1. Ti6AlSb (Amm2): r²SCAN electrons per atom (filled shells, Sb 5p) 3.8, band centre from the Fermi level (filled shells, Sb 5p) -4.17 eV
2. BaPuTi2O6 (P4/mmm): r2SCAN+U electrons per atom (filled shells, Ba 5p) 5.9, band centre from the Fermi level (filled shells, Ba 5p) -13.74 eV, electrons per atom (filled shells, Pu 6d) 1.0, band centre from the Fermi level (filled shells, Pu 6d) -6.06 eV, electrons per atom (filled shells, Pu 5f) 5.3, band centre from the Fermi level (filled shells, Pu 5f) -2.19 eV
3. C10H19Cl2N5O2 (P21): r2SCAN+rVV10 electrons per atom (filled shells, N 2p) 3.7, band centre from the valence band top (filled shells, N 2p) -6.02 eV, electrons per atom (filled shells, Cl 3p) 5.7, band centre from the valence band top (filled shells, Cl 3p) -0.71 eV
4. HfNbMo4 (Cmmm): r²SCAN electrons per atom (filled shells, Hf 5d) 3.0, band centre from the Fermi level (filled shells, Hf 5d) -2.12 eV, electrons per atom (filled shells, Nb 4d) 4.1, band centre from the Fermi level (filled shells, Nb 4d) -2.14 eV, electrons per atom (filled shells, Mo 4d) 5.2, band centre from the Fermi level (filled shells, Mo 4d) -2.23 eV